Computed values

PBEsol ΔSCF on r²SCAN+rVV10 geometries run on bare Ru(0001), N atom (in C8H24N4Ta; bonded to 2 C and Ta; N-C 1.44 Å, N-Ta 2.07 Å) of reacted Ta(NMe2)5 (split into C8H24N4Ta (on Ru) and C2H6N (on Ru)), coverage 0.99 per nm² (remark: not checked against measurements; other products may be lower; the hole is probably overscreened in this small cell; a charge-transfer final state, so the main line may lie higher) finished: N 1s binding energy shift relative to the average over inequivalent N atoms bonded to 2 C and Ta in gas-phase Ta(NMe2)5, with the work function of the adsorbate-free surface added = 0.28 eV